crystal; functional; shortest Al-Ru distance (adsorbate Al, surface Ru) [Å]; shortest Al_ads–Al_surf distance [Å]; Al–C bond length in the adsorbate [Å]; longest intra-adsorbate C-C bond length [Å]
Al(CH3CH(CH2)CH3) adsorbed on Al/Ru-terminated RuAl(110); rev-vdW-DF2; 2.45; 2.84; 1.99; 1.54